Simulation summary

Calculations on wurtzite AlN with Ti on 8.33% of the cation sites and C on 8.33% of the anion sites (stress-free, one quasi-random Al44Ti4C4N44 cell) with r²SCAN (remark: the same calculation in r2SCAN+rVV10 missed its lab check) yield a kt2 (electromechanical coupling) of 8.4 %.
With LAK, we obtain for tetragonal Cd4Pt2Sr (space group P42/mnm) (crystal structure from r2SCAN) a specific Sharvin conductance, (001) plane of 0.530 ×10¹⁵ S/m², a specific Sharvin conductance, (100) plane of 0.425 ×10¹⁵ S/m², a specific Sharvin conductance, (110) plane of 0.454 ×10¹⁵ S/m², a specific Sharvin conductance, (101) plane of 0.548 ×10¹⁵ S/m² and a specific Sharvin conductance, (111) plane of 0.545 ×10¹⁵ S/m².
Calculations on CNH* → CN* + H* on the Ni/Si-terminated NiSi(010) surface (lattice parameters b < a < c) with rev-vdW-DF2 (remark: this method missed its lab check) yield an activation barrier relative to the adsorbed reactant of 0.87 eV.
With RPBE//rev-vdW-DF2, we obtain for CO2 on the Ru/Si-terminated CsCl-type RuSi(110) surface (remark: the same calculation in rev-vdW-DF2 missed its lab check) an adsorption energy ΔE_ads (exothermic negative) of 0.09 eV and a formation energy relative to H2O(g), CH4(g) and H2(g) of 2.11 eV.
With RPBE + transition-state theory with r2SCAN vibrations, we obtain for silicon-on-hafnium-site plus hafnium monovacancy pair in tetragonal dihafnium silicide (Hf2Si) (space group I4/mcm) (remark: the same calculation in r2SCAN missed its lab check on diffusion in compounds; a lower path may exist) a log10 of the defect diffusivity in the basal plane in cm²/s at 300 °C of -22.8.
With HSE06-D3(BJ)//r2SCAN+rVV10, we obtain for the reaction Ru(dmbd)(CO)3 → RuC9H10O3(NH2)* (in which the surface's Si-N bond parts, with what it took from the surface in brackets; Ru(dmbd)(CO)3 = tricarbonyl(2,3-dimethylbutadiene)ruthenium) at a full inhibitor layer of acetylacetone (enol) (bound by Hacac + NH2* → C5H7O2* + NH3; 3.4 per nm²), less one molecule per cell, on a-Si3N4 with 4.3 NH2/nm² and 4.3 NH/nm² (cell footprint 1.16 nm²) (remark: not checked against measurements; its edge-sharing tetrahedra may be unusually reactive; one patch of a glass that a learned potential made; the slab has a lower form) an ETS relative to the separated reactants of 1.10 eV, an ETS − EIS, with the adsorbed state as initial state (IS) of 1.81 eV, an inhibitor-induced shift in transition-state energy (inhibited minus uninhibited surface, each at its best site) of 0.20 eV and a reaction energy from the separated reactants to the adsorbed products of 0.65 eV.
Calculations on the reaction aniline → NHPh* + H* (by N-H scission) on amorphous Al2O3 with 7.2 OH/nm² (10 Pa gas pressure, 1.11 nm² cell) with transition-state theory on rev-vdW-DF2//r2SCAN+rVV10 (remark: this method missed its lab check on sticking probabilities; one patch of a glass that a learned potential made; other bonds change too; the product can fall back, so it assumes a further step that takes 1 s; the slab has a lower form; with estimated vibrations) yield a log₁₀ of the net reaction rate per surface site (s⁻¹) at 150 °C, side reactions ignored of -7.6, a log₁₀ of the net reaction rate per surface site (s⁻¹) at 250 °C, side reactions ignored of -8.4, a log₁₀ of the net reaction rate per surface site (s⁻¹) at 350 °C, side reactions ignored of -9.4 and a log₁₀ of the net reaction rate per surface site (s⁻¹) at 450 °C, side reactions ignored of -10.0.
Calculations on the Ni⁺ + OH + 2e⁻ product channel in the electron ionization of gas-phase Ni(OH) with B2GP-PLYP-D3(BJ)//ωB97X-D3(BJ) (remark: not checked against measurements; the double hybrid and the other functionals disagree; spin-contaminated; an electronic state is unsure) yield an Eth (thermochemical, 0 K) of 10.19 eV.
With r²SCAN, we obtain for an O atom (neighbours Ga at 1.88 Å (which has 3 O), Ga at 1.92 Å (5 O), Ga at 1.93 Å (5 O); 2.9 Å from the defect) at an O vacancy (charge +1; the missing O was bonded to 3 Ga; nearest metals Ga at 1.8 Å, Ga at 1.9 Å, Ga at 2.2 Å, Ga at 3.4 Å and Ga at 3.5 Å) in Ga2O3 with an amorphous structure (remark: not checked against measurements; a learned potential made the glass; this form is never the stable one in HSE06) an isotropic ¹⁷O hyperfine constant a_iso of -59.8 MHz, an oxygen-17 principal hyperfine parameter A of smallest magnitude of -45.6 MHz, an oxygen-17 principal hyperfine parameter A of intermediate magnitude of -45.9 MHz and a ¹⁷O hyperfine coupling Azz (largest-magnitude principal value) of -87.9 MHz.
With HISS + transition-state theory with r2SCAN prefactors, we obtain for an O vacancy in amorphous Ga-Zn oxide (Ga:Zn = 1:1) (162-atom sample no. 3) (remark: a learned potential made the glass; not checked against measurements) a log₁₀(D / cm² s⁻¹) in charge state +2 at 100 °C of -23.3, a log₁₀(D / cm² s⁻¹) in charge state +2 at 200 °C of -18.2, a log₁₀(D / cm² s⁻¹) in charge state +2 at 300 °C of -14.9 and a log₁₀(D / cm² s⁻¹) in charge state +2 at 400 °C of -12.7.
Calculations on N on O's site in amorphous In-Ga-Zn oxide (In:Ga:Zn = 1:1:2) (at an O site originally bonded to Ga at 1.90 Å, Zn at 2.08 Å, In at 2.09 Å, Zn at 2.25 Å) with HSE (remark: a learned potential made the glass; not checked against measurements, and a related check on crystals missed; one site in one model) yield a reaction energy for filling the oxygen vacancy with ½N2 (charge state 0 → -1, Fermi level at the CBM, negative if favorable) of 0.07 eV and a reaction energy for filling the oxygen vacancy with ½N2 (charge state +2 → -1, Fermi level at the CBM, negative if favorable) of -0.15 eV.
With r2SCAN+rVV10, we obtain for MoO2Cl2 adsorbed on a full inhibitor layer of butylphosphonic acid (bound by BuPO3H2 + OH* → PC4H10O3* + H2O; 3.4 per nm²) on amorphous SiO2 with 4.1 OH/nm² (cell footprint 1.45 nm²) (remark: one patch of a glass that a learned potential made; the slab has a lower form) a nearest-neighbor distance from the molecule's Mo to inhibitor O of 2.31 angstrom, an elevation of the precursor's Mo above the highest non-hydrogen atom of the undisturbed layer of -1.9 angstrom and a net charge of the adsorbed molecule by Bader charge analysis of -0.06 e.
With LAK on r2SCAN geometries, we obtain for an O atom (bonded to 1 In, 1 Ga and 1 Zn at 1.87 to 2.15 Å) in amorphous InGaZnO4 (cooled at 3 K/ps) (defect-free, quenched sample 3) (remark: such values missed their lab check; a learned potential made the glass) a ¹⁷O NMR quadrupolar coupling parameter C_Q of 5.06 MHz.
Calculations on a free-standing (101) slab of polar orthorhombic (Pca21) ZrO2 with 8 cation layers (P ∥ c, F⁻(ads) on the P+ face and substitutional F_O on the P− face, 2 of each per 37 Å² cell) with HSE06 on r2SCAN+rVV10 geometries (remark: not checked against measurements; the k-mesh can miss a band edge) yield a surface ionization energy at the positive end of the polarization of 8.31 eV, an ionization potential (IP) of the negative polar face of 6.43 eV, an electron affinity E_vac − EC on the side with positive bound polarization charge of 3.42 eV, an E_vac − E_CBM at the negative polar face of 1.53 eV and a theoretical bandgap (counting any surface states) of 4.90 eV.
With HSE06 on r2SCAN geometries, we obtain for cubic cadmium telluride (CdTe) (space group F-43m) (tensile axis ∥ [110], all other σij = 0) (remark: the same calculation in r2SCAN missed its lab check; a rough estimate, from a coarse k-mesh) an estimated ideal tensile strength σ_ideal at the r2SCAN peak-stress strain of 5.74 GPa.
With PBEsol ΔSCF on HSE06 geometries, we obtain for an O atom (bonded to 1 H at 1.07 Å and 3 Ga at 1.92 to 2.09 Å; bonded to the added H; 3.7 Å into the β-Ga2O3 from the interface) at an O vacancy with added H (charge +3; 4.6 Å into the β-Ga2O3 from the interface) in a stack of amorphous Al2O3 layer on beta-Ga2O3(-201) (remark: atoms' shifts narrowly missed their lab check; one small model of the interface; the glass has partly ordered; includes a wider rearrangement of the stack; atoms move off their sites; the passivant doesn't stay bonded at the defect) an O 1s binding energy shift with respect to the same atom without the defect of 2.11 eV, a contribution of initial-state effects to the oxygen 1s XPS shift compared with the same atom without the defect of 1.98 eV and a final-state term of ΔEB(O 1s) relative to the same atom in the defect-free model of 0.13 eV.